DFT results

formula, space group, method, calculated largest spacing between adjacent energy levels near the Fermi level [eV], calculated occupied-unoccupied gap [eV]
MgZnSnGeO6, "R3, rhombohedral", r2SCAN+rVV10, 2.998, 2.998